Calculated properties

At the HSE12s level, KTlO [C2/m] (-0.8% strain applied along the [100] axis) shows a calculated band gap of 1.8 eV.
According to r2SCAN+SOC, Au4Pd4Ge [I4/mmm] has a calculated band gap of 0.0 eV.